DFT results

amorphous InGaZnO4 of low density (5.24 g/cm³), Ga atom (bonded to 4 O; 3.12 Å from the defect) at interstitial H (charge -1; as H on metal; nearest metals Ga at 1.6 Å, In at 2.0 Å, Ga at 2.9 Å, Ga at 3.1 Å and Ga at 3.1 Å) by r²SCAN (remark: such values missed their lab check; a learned potential made the glass; usually not the lowest form at this charge) → quadrupole coupling C_Q of ⁷¹Ga -11.6 MHz, field-gradient asymmetry η 0.47
adsorbed W(CO)₆ on TMS-capped α-cristobalite SiO₂(101), 2.4 O-TMS/nm² and 2.4 OH/nm², undissociated, 0.61 molecules/nm² by RPBE-D3//r2SCAN+rVV10 (remark: not checked against measurements; one of several forms of this termination) → adsorption energy (negative if bound) -0.52 eV
hydroxylated monoclinic HfO2(-111), with 2.3 terminal OH and 2.3 bridging OH per nm², C atom (in C3H9Si; bonded to 3 H and Si; one of 3 alike) of reacted SiMe3Cl (split into C3H9Si (on O) and Cl (on Hf)), coverage 0.76 per nm² by r2SCAN+rVV10 (remark: other products may be lower) → bond length C-H 1.09 Å, bond length C-Si 1.86 Å, height above the adsorbate-free surface's top heavy atom 2.6 Å
α-Al₂O₃ (R3̄c), Zn(Al) center, charge state -1 by HSE06 → on-site force constant of Zn (softest direction) 9.7 eV/Å², on-site force constant of Zn (intermediate direction) 17.3 eV/Å², on-site force constant of Zn (stiffest direction) 17.3 eV/Å²